According to r2SCAN meta-GGA, B-type AlP3O9 in P21/c has a calculated minimum direct band gap of 6.82 eV.
According to r2SCAN+U, LiMnO4P in Cmcm, orthorhombic has a calculated minimum direct band gap of 4.49 eV.
According to r2SCAN meta-GGA, CsHO7S2 in P-1, triclinic has a calculated minimum direct band gap of 6.31 eV.
At the r2SCAN meta-GGA level, O7P2Sr2 in Pnma, orthorhombic shows a calculated minimum direct band gap of 5.88 eV.
At the r2SCAN meta-GGA level, pyrochlore Lu2Ge2O7 in Fd-3m shows a calculated minimum direct band gap of 4.46 eV.
According to r2SCAN meta-GGA, Bi2ClEuO4 in P4/mmm, tetragonal has a calculated minimum direct band gap of 0.78 eV and a calculated E_g (with SOC) of 0.76 eV.
At the r2SCAN+rVV10 level, AsIn3Te4Zn in P1, triclinic shows a calculated minimum direct band gap of 1.12 eV and a calculated E_g (with SOC) of 0.89 eV.
At the r2SCAN meta-GGA level, BCaO4Y in Pnma, orthorhombic shows a calculated minimum direct band gap of 4.95 eV.
According to r2SCAN meta-GGA, O4SnZr in I-4m2, tetragonal has a calculated minimum direct band gap of 4.21 eV and a calculated E_g (with SOC) of 3.92 eV.
According to r2SCAN meta-GGA, LaO6PtSb in P312, trigonal has a calculated minimum direct band gap of 2.91 eV and a calculated E_g (with SOC) of 2.73 eV.
According to r2SCAN+U, Cr3FeO8Zn2 in R-3m, rhombohedral has a calculated minimum direct band gap of 2.22 eV.
At the r2SCAN meta-GGA level, B2CaLi4O6 in Pnnm, orthorhombic shows a calculated minimum direct band gap of 5.53 eV.
At the r2SCAN+rVV10 level, AcBi2K3S6 in C2/m, monoclinic shows a calculated minimum direct band gap of 2.73 eV and a calculated E_g (with SOC) of 2.06 eV.
At the r2SCAN meta-GGA level, Na(C2H5O2N)(NO3) in Cc, monoclinic shows a calculated minimum direct band gap of 3.88 eV.
According to r2SCAN+U, CrO6PtSb in P42nm, tetragonal has a calculated minimum direct band gap of 1.57 eV and a calculated E_g (with SOC) of 1.53 eV.
At the r2SCAN meta-GGA level, Cu3NbS2Te2 in Cmm2, orthorhombic shows a calculated minimum direct band gap of 1.62 eV and a calculated E_g (with SOC) of 1.13 eV.